1. Pt₃Ta₄ (P6/mmm, No. 191): AM05 density of states within about 0.2 eV of the Fermi level 0.601 states/eV per atom
2. CoN (P63mc): LDA density of states within about 0.2 eV of the Fermi level 0.670 states/eV per atom, mean Fermi velocity 4.299 10⁵ m/s
3. GaN₂Y (C2/m, No. 12): PBEsol computed smallest direct gap 1.748 eV
4. AuBSe₂ (I4̄2d, No. 122): vdW-DF-C09 volume 19.2 Å³ per atom
5. Ir₂MnSn (Fm3̄m, No. 225): PBEsol formation energy -0.10 eV per atom
6. Ca2SiTe4 (P21/m): MACE-MPA-0+D3(BJ) (machine-learned potential) lowest optical phonon at the zone centre (negative if imaginary) -46.82 cm⁻¹
7. cubic bismuth tin oxide, under biaxial strain of +2% in the (110) plane: r²SCAN volume 14.0 Å³ per atom
8. Al₂Au₂Sr (P4/nmm, No. 129): MS1 volume 21.2 Å³ per atom